calcite-type CCdO3, +3% biaxial strain in the (0001) plane; rVV10; conduction-band effective mass: 0.50 m_0
AlLiSe2 (space group Pna2_1, #33); r2SCAN; conduction-band effective mass: 0.28 m_0
CaO6Sn2Sr (space group P4/mmm, #123), at 6 GPa; AM05; conduction-band effective mass: 0.20 m_0
Pb3Se2Sn2Te3 (space group I4mm, #107), -1.5% uniaxial strain along [110]; r2SCAN; conduction-band effective mass: 0.20 m_0
F2Ge (space group Pnma, #62), -0.75% biaxial strain in the (001) plane; LDA; conduction-band effective mass: 1.00 m_0
Mg6S7Zn (space group R-3m, #166), -0.75% uniaxial strain along [0001]; PBE; conduction-band effective mass: 0.41 m_0
AsKO2 (space group R-3m, #166); RPBE; conduction-band effective mass: 0.36 m_0
AlGaO3 (space group R3c, #161), +1.6% biaxial strain in the (0001) plane; WC; conduction-band effective mass: 0.31 m_0
CdPb3SSe3 (space group R3m, #160), -1% biaxial strain in the (0001) plane; PBE (remark: doubtful); conduction-band effective mass: 0.13 m_0
ordered Cs0.5Rb0.5I4 (space group Pc, #7); PBE (remark: doubtful); conduction-band effective mass: 1.26 m_0
4H-CSi, +3% uniaxial strain along [0001], other dimensions held; PBE; conduction-band effective mass: 0.35 m_0; vs experimental value: unstrained CSi (4H, P63mc): electron mass = 0.36 m_e (conductivity)
rock-salt RbBr (space group Fm-3m), at 3 GPa; PBE+SOC; conduction-band effective mass: 0.36 m_0
Li2NbO6Ta (space group Fm-3m, #225); PBEsol (remark: doubtful); conduction-band effective mass: 0.39 m_0
Cu2InO4Y (space group C2/m, #12), on the lattice of ScCu2InO4; LDA; conduction-band effective mass: 0.54 m_0
ordered GeS0.5Te0.5 (space group Cm, #8), -2% biaxial strain in the (001) plane; PBE; conduction-band effective mass: 0.31 m_0
MgGeN2 (space group P21/c), +1% biaxial strain in the (010) plane; PBEsol; conduction-band effective mass: 0.24 m_0
ordered InP0.25As0.75 (space group I-42m, #121); mBJ; conduction-band effective mass: 0.05 m_0
monoclinic CsHO4S, -1% biaxial strain in the (100) plane; PBE; conduction-band effective mass: 0.51 m_0
ordered W0.5Mo0.5S2, ultrathin sheet, -0.75% biaxial strain in its plane; GFN1-xTB (tight binding); conduction-band effective mass: 0.52 m_0
Al5As3P3Sb (space group Cm, #8); PBE; conduction-band effective mass: 0.45 m_0
HfO7Y2Zr (space group Cm, #8), on the lattice of Y2HfGeO7; LAK; conduction-band effective mass: 0.51 m_0
Na3PS2Se2 (space group P2_1, #4); PBEsol; conduction-band effective mass: 0.55 m_0
InGa2AlO6 (space group R3), +1.5% uniaxial strain along [0001]; PBEsol; conduction-band effective mass: 0.25 m_0
In2Ag4Cl5Br (space group P3m1), +1% biaxial strain in the (10-10) plane; PBE; conduction-band effective mass: 0.41 m_0